Ti4Mn3Ru (space group Pmmm) was studied in r²SCAN+SOC, where its magnetic anisotropy constant K equals 0.0074 MJ/m³ and its magnetocrystalline anisotropy (MCA) equals 0.0017 meV per magnetic atom.

Within r²SCAN+SOC, VCoIr (space group P63/mmc) is found to have a magnetic anisotropy constant K of 16.6 MJ/m³ and a magnetocrystalline anisotropy (MCA) of 1.9 meV per magnetic atom.

rhombohedral Sr2YNi9 (space group R-3m, No. 166) was studied in r²SCAN+SOC, where its magnetic anisotropy constant K equals 0.10 MJ/m³ and its magnetocrystalline anisotropy (MCA) equals 0.015 meV per magnetic atom.

NbVRhPt (space group Pmmm) was studied in r²SCAN+SOC, where its magnetic anisotropy constant K equals 0.22 MJ/m³ and its magnetocrystalline anisotropy (MCA) equals 0.082 meV per magnetic atom.

trigonal Fr2LiCrCl6 (space group P-3m1, No. 164) was studied in r²SCAN+SOC, where its magnetic anisotropy constant K equals 0.0032 MJ/m³ and its magnetocrystalline anisotropy (MCA) equals 0.0054 meV per magnetic atom.

CuCrHfS4 (space group Imma) was studied in r²SCAN+SOC, where its magnetic anisotropy constant K equals 0.041 MJ/m³ and its magnetocrystalline anisotropy (MCA) equals 0.034 meV per magnetic atom.

Within r²SCAN+SOC, tetragonal SrCrRhP2 (space group I-4m2, No. 119) is found to have a magnetic anisotropy constant K of -0.042 MJ/m³ and a magnetocrystalline anisotropy (MCA) of -0.025 meV per magnetic atom.

rhombohedral Na2FeTeO6 (space group R3, No. 146) was studied in r²SCAN+SOC, where its magnetic anisotropy constant K equals 1.13 MJ/m³, its magnetocrystalline anisotropy (MCA) equals 0.86 meV per magnetic atom, its μ₀H_K equals 7.4 T, its hardness parameter κ equals 3.13 and its theoretical (BH)_max equals 29 kJ/m³.

Within r²SCAN+SOC, BaCuVS3 (space group Cmcm) is found to have a magnetic anisotropy constant K of 0.027 MJ/m³ and a magnetocrystalline anisotropy (MCA) of 0.020 meV per magnetic atom.

Within r²SCAN+SOC, tetragonal V3Au2 (space group I4/mmm, No. 139) is found to have a magnetic anisotropy constant K of 0.15 MJ/m³ and a magnetocrystalline anisotropy (MCA) of 0.037 meV per magnetic atom.

Within r²SCAN+SOC, trigonal Sr3VSi2O8 (space group P-3m1, No. 164) is found to have a magnetic anisotropy constant K of 0.014 MJ/m³ and a magnetocrystalline anisotropy (MCA) of 0.016 meV per magnetic atom.

tetragonal SrLaCrO4 (space group I4mm, No. 107) was studied in r²SCAN+SOC, where its magnetic anisotropy constant K equals -0.028 MJ/m³ and its magnetocrystalline anisotropy (MCA) equals -0.016 meV per magnetic atom.

Within r²SCAN+SOC, orthorhombic Fe5NiRh6 (space group Cmmm, No. 65) is found to have a magnetic anisotropy constant K of 0.18 MJ/m³, a magnetocrystalline anisotropy (MCA) of 0.030 meV per magnetic atom, a μ₀H_K of 0.26 T, a hardness parameter κ of 0.27 and a theoretical (BH)_max of 306 kJ/m³.

tetragonal FePt6Ga (space group P4/mmm, No. 123) was studied in r²SCAN+SOC, where its magnetic anisotropy constant K equals 0.37 MJ/m³ and its magnetocrystalline anisotropy (MCA) equals 0.27 meV per magnetic atom.

Within r²SCAN+SOC, tetragonal Fe3Ni4 (space group I4/mmm, No. 139) is found to have a magnetic anisotropy constant K of 1.19 MJ/m³, a magnetocrystalline anisotropy (MCA) of 0.083 meV per magnetic atom, a μ₀H_K of 1.8 T, a hardness parameter κ of 0.72 and a theoretical (BH)_max of 577 kJ/m³.

BaNiRh2 (space group R-3m) was studied in r²SCAN+SOC, where its magnetic anisotropy constant K equals -0.69 MJ/m³ and its magnetocrystalline anisotropy (MCA) equals -0.13 meV per magnetic atom.

tetragonal AgV2Te4 (space group I41/amd, No. 141) was studied in r²SCAN+SOC, where its magnetic anisotropy constant K equals -0.27 MJ/m³ and its magnetocrystalline anisotropy (MCA) equals -0.16 meV per magnetic atom.

Within r²SCAN+SOC, tetragonal CaCo9Si4 (space group I4/mcm, No. 140) is found to have a magnetic anisotropy constant K of 0.55 MJ/m³, a magnetocrystalline anisotropy (MCA) of 0.064 meV per magnetic atom, a μ₀H_K of 2.2 T, a hardness parameter κ of 1.30 and a theoretical (BH)_max of 80 kJ/m³.

Within r²SCAN+SOC, orthorhombic YMgCo2Ni2 (space group Imm2, No. 44) is found to have a magnetic anisotropy constant K of 0.41 MJ/m³, a magnetocrystalline anisotropy (MCA) of 0.11 meV per magnetic atom, a μ₀H_K of 2.2 T, a hardness parameter κ of 1.55 and a theoretical (BH)_max of 42 kJ/m³.

monoclinic iron germanide was studied in r²SCAN+SOC, where its magnetic anisotropy constant K equals 0.025 MJ/m³ and its magnetocrystalline anisotropy (MCA) equals 0.0044 meV per magnetic atom.

hexagonal MgVB4 (space group P6/mmm, No. 191) was studied in r²SCAN+SOC, where its magnetic anisotropy constant K equals 0.014 MJ/m³ and its magnetocrystalline anisotropy (MCA) equals 0.0047 meV per magnetic atom.

Within r²SCAN+SOC, orthorhombic V2RhIr3 (space group Cmmm, No. 65) is found to have a magnetic anisotropy constant K of 0.40 MJ/m³ and a magnetocrystalline anisotropy (MCA) of 0.10 meV per magnetic atom.

Within r²SCAN+SOC, TiCoNiRh (space group Pmmm) is found to have a magnetic anisotropy constant K of 0.56 MJ/m³, a magnetocrystalline anisotropy (MCA) of 0.17 meV per magnetic atom, a μ₀H_K of 3.6 T, a hardness parameter κ of 2.16 and a theoretical (BH)_max of 30 kJ/m³.

tetragonal MnPd9In2 (space group P4/mmm, No. 123) was studied in r²SCAN+SOC, where its magnetic anisotropy constant K equals 0.061 MJ/m³ and its magnetocrystalline anisotropy (MCA) equals 0.071 meV per magnetic atom.

Within r²SCAN+SOC, Hf5Mn4Ni (space group P4/mmm) is found to have a magnetic anisotropy constant K of 7.19 MJ/m³ and a magnetocrystalline anisotropy (MCA) of 3.7 meV per magnetic atom.

tetragonal CrPd14Sn (space group P4/mmm, No. 123) was studied in r²SCAN+SOC, where its magnetic anisotropy constant K equals 0.020 MJ/m³ and its magnetocrystalline anisotropy (MCA) equals 0.030 meV per magnetic atom.

maricite sodium manganese phosphate was studied in r²SCAN+SOC, where its magnetic anisotropy constant K equals 0.014 MJ/m³ and its magnetocrystalline anisotropy (MCA) equals 0.0070 meV per magnetic atom.

tetragonal Zr3MnIr2 (space group P4/mmm, No. 123) was studied in r²SCAN+SOC, where its magnetic anisotropy constant K equals -0.14 MJ/m³ and its magnetocrystalline anisotropy (MCA) equals -0.098 meV per magnetic atom.

Within r²SCAN+SOC, orthorhombic Ni2IrCu (space group Cmmm, No. 65) is found to have a magnetic anisotropy constant K of 1.62 MJ/m³, a magnetocrystalline anisotropy (MCA) of 0.16 meV per magnetic atom, a μ₀H_K of 13 T, a hardness parameter κ of 4.45 and a theoretical (BH)_max of 20 kJ/m³.

Within r²SCAN+SOC, rhombohedral Nb7Ni6 (space group R-3m, No. 166) is found to have a magnetic anisotropy constant K of -0.012 MJ/m³, a magnetocrystalline anisotropy (MCA) of -0.0023 meV per magnetic atom and a spin magnetisation of 0.10 T.

Within r²SCAN+SOC, TaVRh2 (space group P4/mmm) is found to have a magnetic anisotropy constant K of 0.15 MJ/m³ and a magnetocrystalline anisotropy (MCA) of 0.054 meV per magnetic atom.

tetragonal Mn2Pd8S (space group P4/mmm, No. 123) was studied in r²SCAN+SOC, where its magnetic anisotropy constant K equals 0.056 MJ/m³ and its magnetocrystalline anisotropy (MCA) equals 0.029 meV per magnetic atom.